DFT results

compound & space group & case & theory & remark & result \\
\hline
Sr4N2BrI & R-3m & substitutional carbon impurity at the nitrogen site (C_N), 1 of 8 replaced & MS-PBEl & - & net spin magnetic moment per cell 1 Bohr magnetons \\
KNaTiF6 & P312 & neutral potassium interstitial (K_i), simulation box of 27 atoms & HLE16 & - & net spin magnetic moment per cell 1 Bohr magnetons; maximum atom-resolved spin moment 0.374 Bohr magnetons \\
Zr3GeO8 & I-42m & substitutional cobalt impurity at the germanium site (Co_Ge), 1 of 4 replaced & r2SCAN+rVV10 & - & net spin magnetic moment per cell 5 Bohr magnetons; maximum atom-resolved spin moment 3.155 Bohr magnetons \\
Ba3SiO5 & I4/mcm & substitutional molybdenum impurity at the silicon site (Mo_Si), 1 of 4 replaced & r2SCAN+D3(BJ)-ATM & - & net spin magnetic moment per cell 2 Bohr magnetons \\
ordered CdS0.2Te0.8 & Cm & substitutional thallium impurity at the cadmium site (Tl_Cd) (site 1 of 5), 1 of 15 replaced & HSE06+D3(BJ) & doubtful & net spin magnetic moment per cell 0.500 Bohr magnetons; maximum atom-resolved spin moment 0.112 Bohr magnetons \\
stibioclaudetite (SbAsO3) & P21/c & Pb substituting for Sb, 1 in 8 & rVV10 & - & net spin magnetic moment per cell 1 Bohr magnetons; maximum atom-resolved spin moment 0.136 Bohr magnetons \\
Rb2GeF6 & P6_3mc & neutral rubidium interstitial (Rb_i), simulation box of 36 atoms & DFT-LDA & doubtful & net spin magnetic moment per cell 0.000 Bohr magnetons; maximum atom-resolved spin moment 0.000 Bohr magnetons \\
NaAg3S2 & Fd-3m & substitutional nickel impurity at the silver site (Ni_Ag), 1 of 12 replaced & BLYP & - & net spin magnetic moment per cell 1 Bohr magnetons; maximum atom-resolved spin moment 0.728 Bohr magnetons \\